DFT results

H3O⁺-assisted hydrolysis of TaO(OH)2–OTaO(OH)2 (a cluster mimicking Ta2O5) at the Ta–O bond in water, 1 further explicit water, etchant at 1 mol/L, hydrolysis
functional: r2SCAN-D4/SMD//B3LYP-D4
remark: this method missed its lab check; includes the metal's uptake of water; the metal may hold too few waters; with so few waters the separated reactants lie too high, so the etchant seems too reactive; forms with a further bridge, which can be much lower, were left out
ΔG(separated reactants → reactant complex) at 25 °C: -48.9 kJ mol⁻¹
relative Gibbs energy of the post-reaction complex (25 °C, separated reactants as zero): 4.3 kJ mol⁻¹

non-crystalline SiO2 with 4.1 surface OH groups per square nanometer, reaction O-H* + Ru(EtCp)(dmpd) → O-Ru(EtCp)* + Hdmpd (Ru(EtCp)(dmpd) = (2,4-dimethylpentadienyl)(ethylcyclopentadienyl)ruthenium), supercell area 1.45 nm², p_gas = 10 Pa
functional: transition-state theory on rev-vdW-DF2//r2SCAN+rVV10
remark: this method missed its lab check on sticking probabilities; an approximate top, which may be no true saddle; one patch of a glass that a learned potential made; the slab has a lower form
Arrhenius activation energy referenced to the adsorbed state at 250 °C: 0.50 eV
log10 of the forward rate constant from the adsorbed state (s⁻¹) at 250 °C: 7.9
decadic logarithm of the reverse reaction rate constant, k in s⁻¹, at 250 °C: 10.6
log10 of the forward turnover frequency in s⁻¹ at 250 °C, neglecting the reverse reaction: 3.3